According to r²SCAN, Zn₃Pd₂ (R3̄m, no. 166) has an electrons per atom (filled shells, Pd 4d) of 9.6, a band centre from the Fermi level (filled shells, Pd 4d) of -3.23 eV, an electrons per atom (filled shells, Zn 3d) of 10 and a band centre from the Fermi level (filled shells, Zn 3d) of -7.51 eV.

According to r2SCAN+rVV10, LiIn2GaI4 (P2/m) has an electrons per atom (filled shells, In 5s) of 1.9, a band centre from the valence band top (filled shells, In 5s) of -3.81 eV, an electrons per atom (filled shells, In 5p) of 1.0, an electrons per atom (filled shells, Ga 4s) of 1.9, a band centre from the valence band top (filled shells, Ga 4s) of -4.36 eV and an electrons per atom (filled shells, Ga 4p) of 1.2.